{"compound": "orthorhombic HfNbW2C4", "space_group": "Cmmm", "method": "PET-MAD-S 1.6 (machine-learned potential)", "bulk modulus K [GPa]": 288}
{"compound": "Y3Cu2PdIn3", "space_group": "P-62m", "method": "HSE06 hybrid DFT", "bulk modulus K [GPa]": 82}
{"compound": "orthorhombic Ti2PtRuSi2", "space_group": "Pmn2_1", "method": "MACE-MPA-0 (machine-learned potential)", "bulk modulus K [GPa]": 193}
{"compound": "GaAl5Sb3As3", "space_group": "P3m1", "method": "PET-OMAD-S (machine-learned potential)", "bulk modulus K [GPa]": 56}
{"compound": "orthorhombic TiMo2Ru", "space_group": "Immm", "method": "DFT (PBEsol)", "bulk modulus K [GPa]": 251}
{"compound": "orthorhombic SnPbSi2O8", "space_group": "Cmm2", "method": "HSE06 hybrid DFT", "bulk modulus K [GPa]": 226}
{"compound": "Ti2RuMoC4", "space_group": "P2/m", "method": "PET-MAD-S 1.6 (machine-learned potential)", "bulk modulus K [GPa]": 273}
{"compound": "orthorhombic Cs2Li2MgZnS4", "space_group": "C222", "method": "DFT (PBEsol)", "bulk modulus K [GPa]": 31}
{"compound": "rhombohedral LaRuAs2", "space_group": "R-3m", "method": "r2SCAN meta-GGA", "bulk modulus K [GPa]": 112}
{"compound": "Na2Li4PSb", "space_group": "Pmm2", "method": "DFT (PBEsol)", "bulk modulus K [GPa]": 22}
{"compound": "TaWGe2Si2", "space_group": "Cmmm", "method": "DFT (PBEsol)", "bulk modulus K [GPa]": 195}
{"compound": "rhombohedral CdLa2SiO6", "space_group": "R-3", "method": "DFT (PBEsol)", "bulk modulus K [GPa]": 160}